Q: What does GGA-PBE give for the (010) surface of W3Ge2Si4 in C2/m (6.9 Å film)?
A: The workfunction is 4.33 eV.

Q: What does r2SCAN meta-GGA give for the (100) tetragonal Au2Sc surface in I4/mmm (d_slab = 7.0 Å)?
A: The workfunction is 3.81 eV.

Task: estimate the DFT-LDA result for the (110) L10 FeNi surface in P4/mmm (d_slab = 7.0 Å).
Answer: workfunction 4.68 eV

Task: estimate the GGA-PBE result for the (001) cubic manganese disulfide surface in Pa-3 (d_slab = 8.3 Å).
Answer: workfunction 4.82 eV

Task: estimate the DFT-LDA result for the (10-11) surface of In4Te3 in R-3m (11.1 Å film).
Answer: workfunction 4.36 eV

Q: What does GGA-PBE give for the (11-20) β-diniobium nitride surface (d_slab = 10.5 Å)?
A: The workfunction is 3.48 eV.

Task: estimate the GGA-PBE result for the (110) monoclinic MnVB8 surface in P2/m (d_slab = 4.9 Å) (remark: doubtful).
Answer: workfunction 4.64 eV

Q: What does r2SCAN meta-GGA give for the (010) orthorhombic SnIn surface in Cmme (d_slab = 6.9 Å)?
A: The workfunction is 4.02 eV.

Q: What does r2SCAN meta-GGA give for the (100) orthorhombic ZrHfC surface in Pmn2_1 (d_slab = 5.0 Å)?
A: The workfunction is 3.26 eV.

Q: What does GGA-PBEsol give for a (001)-cut slab of AlAu (about 12 Å thick, with cadmium in place of the outermost aluminum)?
A: The workfunction is 3.96 eV.

Task: estimate the vdW-DF-C09 result for a sheet of VOClBr in Imm2 (1 layer) (remark: doubtful).
Answer: workfunction 5.54 eV

Task: estimate the DFT-LDA result for the (100) surface of Mo2AsP in Pmn21 (9.9 Å film).
Answer: workfunction 4.48 eV